Simulation summary

Formula	Functional	Remark	Static dielectric constant
glassy 27.4La2O3-48.4ZrO2-24.2HfO2 (mol%)	r2SCAN meta-GGA	a learned potential made the glass	22.859
glassy 38.9Ta2O5-40.3TiO2-20.8BaO (mol%)	r2SCAN meta-GGA	a learned potential made the glass	19.320
glassy 78SiO2-15.2Al2O3-3.7B2O3-3P2O5 (mol%)	r2SCAN meta-GGA	a learned potential made the glass	4.513
glassy Ge33S37Se30	r2SCAN meta-GGA	a learned potential made the glass	7.190
glassy 92.5HfO2-7.5Ta2O5 (mol%)	r2SCAN meta-GGA	a learned potential made the glass	19.644
glassy 68.9SiO2-21.9BaO-9.3B2O3 (mol%)	r2SCAN meta-GGA	a learned potential made the glass	6.517
amorphous Zr53Hf26La21 oxide	r2SCAN meta-GGA	a learned potential made the glass	23.139
glassy 49.1TiO2-17Al2O3-33.9HfO2 (mol%)	r2SCAN meta-GGA	a learned potential made the glass	18.594